{"formula": "the reaction CoCp(CO)2(g) + 12 H2O(g) → Co(s) + 7 CO2(g) + 29/2 H2(g)", "xc": "rev-vdW-DF2", "remark": "this method missed its lab check, putting depositions too far uphill", "E_elec(products) − E_elec(reactants) [eV]": 4.13, "Δ_rG at 200 °C, p_i = 1 bar for every gas [eV]": -2.45, "Δ_rG at 300 °C, p_i = 1 bar for every gas [eV]": -3.30, "Δ_rG at 400 °C, p_i = 1 bar for every gas [eV]": -4.19}
{"formula": "overall reaction W(CO)6(g) + 4 CH3CH2OH(g) → W(s) + 6 CH3CHO(g) + 2 CO2(g)", "xc": "RPBE//rev-vdW-DF2", "remark": "this method missed its lab check, putting depositions too far uphill", "E_elec(products) − E_elec(reactants) [eV]": 0.64, "Δ_rG at 200 °C, p_i = 1 bar for every gas [eV]": -1.80, "Δ_rG at 300 °C, p_i = 1 bar for every gas [eV]": -2.23, "Δ_rG at 400 °C, p_i = 1 bar for every gas [eV]": -2.66}
{"formula": "the reaction TiCpCl3(g) + Si3H8(g) → TiSi2(s) + CpH(g) + SiCl2(g) + 3 H2(g) + HCl(g)", "xc": "RPBE//rev-vdW-DF2", "remark": "this method missed its lab check, putting depositions too far uphill", "E_elec(products) − E_elec(reactants) [eV]": 2.56, "Δ_rG at 200 °C, p_i = 1 bar for every gas [eV]": 0.20, "Δ_rG at 300 °C, p_i = 1 bar for every gas [eV]": -0.25, "Δ_rG at 400 °C, p_i = 1 bar for every gas [eV]": -0.70}
{"formula": "reaction MoCp2Cl2(g) + 2 chd(g) → Mo(s) + 2 C6H6(g) + 2 CpH(g) + 2 HCl(g)", "case": "chd: 1,3-cyclohexadiene", "xc": "optB88-vdW//rev-vdW-DF2", "remark": "this method missed its lab check, putting depositions too far uphill", "E_elec(products) − E_elec(reactants) [eV]": 0.88, "Δ_rG at 200 °C, p_i = 1 bar for every gas [eV]": -1.57, "Δ_rG at 300 °C, p_i = 1 bar for every gas [eV]": -2.01, "Δ_rG at 400 °C, p_i = 1 bar for every gas [eV]": -2.45}
{"formula": "reaction Co(iPr-dad)2(g) + 2 SiH3CH3(g) → CoSi2(s) + 2 CH3CCH(g) + 4 C2H4(g) + 4 HCN(g) + 8 H2(g)", "case": "iPr-dad: 1,4-diisopropyl-1,4-diazabutadiene", "xc": "optB88-vdW//rev-vdW-DF2", "remark": "this method missed its lab check, putting depositions too far uphill", "E_elec(products) − E_elec(reactants) [eV]": 13.61, "Δ_rG at 200 °C, p_i = 1 bar for every gas [eV]": 1.27, "Δ_rG at 300 °C, p_i = 1 bar for every gas [eV]": -0.90, "Δ_rG at 400 °C, p_i = 1 bar for every gas [eV]": -3.07}